Simulation summary

Zr5Al3 in I4/mcm, (101) surface, 7.2 Å film | PBEsol | D(E) averaged from about 0.2 eV below to about 0.2 eV above E$_{F}$ 1.313 states/eV per atom
RuCoNiAl3 in P3m1, Si substituting for Al (next to 6 Al, 3 Co, 2 Ni and 3 Ru), 1 in 18 | PBEsol | D(E) averaged from about 0.4 eV below to about 0.4 eV above E$_{F}$ 0.468 states/eV per atom
AgNiO$_{2}$ (silver nickelate) in No. 12, (100) slab, 5.2 Å film | PBEsol | ionization energy 5.24 eV
Co$_{12}$Ni$_{3}$Pd in No. 187 | PBEsol | net spin moment 1.35 μ_B/atom
WMo$_{2}$VSe$_{8}$ in No. 156 | r2SCAN+rVV10 | D(E) averaged from about 0.4 eV below to about 0.4 eV above E$_{F}$ 0.114 states/eV per atom | DOS spin polarization near E$_{F}$ -21.72 % | highest spin moment of any atom 1.084 μ_B
Ba$_{2}$CuZnO$_{4}$ in No. 123, lithium incorporated on the copper sublattice, 1 in 4 | HSE06 | D(E) averaged from about 0.4 eV below to about 0.4 eV above E$_{F}$ 0.039 states/eV per atom
Sc4IrNi2 in R-3m | PBEsol | atomic volume 17.4 Å3/atom
NbNi$_{2}$Si$_{2}$ in No. 139, cobalt incorporated on the nickel sublattice, 1 in 10 | vdW-DF-cx | D(E) averaged from about 0.4 eV below to about 0.4 eV above E$_{F}$ 0.610 states/eV per atom | DOS spin polarization near E$_{F}$ -0.81 % | total spin magnetic moment of the cell 0.325 μ_B | highest spin moment of any atom 0.136 μ_B
ordered Mg$_{0.25}$Hg$_{0.75}$S$_{0.75}$Se$_{0.25}$ in No. 160 | HSE06 | theoretical maximum gap around the Fermi energy 0.490 eV | theoretical E$_{gap}$ (HOMO-LUMO) 0.490 eV
CrRu$_{2}$ in No. 62 | PBEsol+SOC | D(E) averaged from about 0.4 eV below to about 0.4 eV above E$_{F}$ 0.865 states/eV per atom
AgZnGaS$_{3}$ in No. 8 | PBEsol (remark: without LO-TO splitting) | highest optical phonon frequency at Γ 380 1/cm
W$_{3}$S$_{5}$Te in No. 8 | r2SCAN+D3(BJ) (remark: doubtful) | electron band mass 0.55 m_0
CrCoP(010) surface in No. 62, 7.0 Å film | PET-OMat-S (machine-learned potential) | γ$_{surf}$ 2.28 J/m2
Cr$_{2}$GaN MAX phase, nickel incorporated on the chromium sublattice, 1 in 16 | r2SCAN | D(E) averaged from about 0.4 eV below to about 0.4 eV above E$_{F}$ 0.460 states/eV per atom | DOS spin polarization near E$_{F}$ 14.86 % | total spin magnetic moment of the cell 34.28 μ_B | highest spin moment of any atom 2.282 μ_B
La$_{2}$HfO$_{5}$ in No. 15, neutral missing oxygen atom (site 3 of 3), 48-atom cell | CAM-B3LYP | theoretical maximum gap around the Fermi energy 3.918 eV | theoretical E$_{gap}$ (HOMO-LUMO) 3.834 eV
ScCo$_{4}$Sn$_{2}$Ge$_{4}$ in No. 121 | MS0 | D(E) averaged from about 0.4 eV below to about 0.4 eV above E$_{F}$ 0.471 states/eV per atom
RaNaAgSiS$_{4}$ in No. 5 | PBEsol | atomic volume 23.7 Å3/atom
Pd3Te2 in R32, (0001) surface, 5.3 Å film | SG4 | E$_{vac}$ − E$_{F}$ 4.48 eV
ordered HfSnS$_{1.5}$Se$_{2.5}$ in No. 156, neutral hafnium interstitial, 36-atom cell, from the pure elements | rVV10 (remark: doubtful: it includes the strain energy of another functional's geometry) | E$_{f}$ -2.25 eV
SrCuF4 in I4/mcm, neutral Cu vacancy, 24-atom cell | HSE06 | theoretical maximum gap around the Fermi energy 2.141 eV | theoretical E$_{gap}$ (HOMO-LUMO) 1.645 eV | total spin magnetic moment of the cell 3 μ_B | highest spin moment of any atom 1.300 μ_B
rhombohedral Sb2Te3 in R-3m, Se substituting for Sb, 1 in 14 | r2SCAN+D3(BJ) | substitution energy E$_{sub}$ 1.23 eV
ZrF$_{4}$ (zirconium tetrafluoride) in No. 68, ultrathin sheet, 1 layer | rVV10 | cleavage energy E$_{cl}$ 0.27 J/m2
Fr$_{2}$CdSe$_{2}$ in No. 72, gallium incorporated on the cadmium sublattice, 1 in 6 | PBEsol | substitution energy E$_{sub}$ 0.82 eV
Cd$_{2}$SnO$_{4}$ (cadmium stannate) in No. 55 | r2SCAN+rVV10 | heat of formation -1.62 eV/atom
Mo$_{5}$Ir$_{4}$Ni in No. 123 | PBEsol (remark: without LO-TO splitting) | highest optical phonon frequency at Γ 255 1/cm
Mg$_{4}$NiAu$_{2}$(10-10) surface in No. 166, 3.9 Å film | PET-OMat-S (machine-learned potential) | γ$_{surf}$ 0.96 J/m2
LaBiO$_{2}$Te(100) surface in No. 107, 8.1 Å film | PBEsol | electron affinity 2.60 eV
Hf$_{2}$PdNi$_{3}$Al$_{2}$ in No. 156 | PET-OMat-S (machine-learned potential) | C$_{44}$ 55.73 GPa | polycrystalline Poisson's ratio ν (Hill average) 0.323 | aggregate compressional wave velocity V$_{P}$ 4.914 km/s | transverse sound velocity v$_{t}$ of the polycrystalline aggregate 2.512 km/s | Debye temperature from elastic wave velocities 339.0 K
Sc$_{6}$BSe$_{5}$ in No. 12, neutral missing selenium atom (site 1 of 3), 36-atom cell | LDA | D(E) averaged from about 0.4 eV below to about 0.4 eV above E$_{F}$ 0.476 states/eV per atom
YC2 in C2/m, B substituting for C (next to 1 C), 1 in 16 | r2SCAN | D(E) averaged from about 0.4 eV below to about 0.4 eV above E$_{F}$ 0.194 states/eV per atom
Ca$_{2}$SnTe$_{3}$(10-10) surface in No. 164, 11.6 Å film | r2SCAN | ionization energy 3.81 eV
CsRbMgMnF$_{6}$ in No. 47 | mBEEF (remark: doubtful) | harmonic mean of the directional hole effective masses 2.068 m_0